First-principles data

SCAN gives Sc3YAlN5 (space group I4mm) a mean atomic volume of 12 A^3/atom. r2SCAN gives SrH2 (space group Fm-3m) a G_Hill of 26.62 GPa, an E_Hill of 64.42 GPa, a C11 of 74.14 GPa, a C12 of 18.49 GPa, a C44 of 25.84 GPa and a highest Gamma-point phonon wavenumber of the calculated cell of 1036 cm^-1. PBEsol gives Hf5Ga2C3 (space group R-3m) (at p = 12 GPa) (remark: without LO-TO splitting) a maximum zone-center phonon frequency (no LO-TO splitting) of 667 cm^-1. MACE-MPA-0 (machine-learned potential) gives MgNi2Al (space group P4/mmm) (under uniaxial strain of +2.25% in the [110] direction, other dimensions fixed) (remark: without LO-TO splitting) a maximum zone-center phonon frequency (no LO-TO splitting) of 292 cm^-1. RPA@r2SCAN gives ZrIrPdAl (space group F-43m) a formation enthalpy of -0.9 eV atom⁻¹. r2SCAN predicts that Ca2La4Sn2PN (space group I4/mmm) has a DOS near EF (about ±0.2 eV) of 0.553 states/eV per atom. PBEsol gives MnCu2Ga (space group Fm-3m) a formation enthalpy of 0.0 eV atom⁻¹. PBEsol predicts that SnGe6C (space group P3m1) has a mean atomic volume of 21 A^3/atom. r2SCAN predicts that Mg2Zn2STe3 (space group Pmm2) (+3% uniaxial strain along [100]) has a longest S bond length in the first coordination shell of 2.509 angstrom and a mean transverse normal strain of -0.870 %. r2SCAN predicts that ordered Mg0.25Hg0.75S (space group C2/m) has a lowest zone-center optical phonon frequency (negative if imaginary) of -78.85 cm^-1. PBEsol gives Ca4N4SeS (space group C2) an isotropic aggregate VP of 5.316 km s⁻¹, a vt (polycrystal) of 2.887 km s⁻¹ and a θD^el of 370.0 K. SCAN gives Cs2NaTaTe4 (space group I-42m) an effective mass of electrons of 0.70 m_0.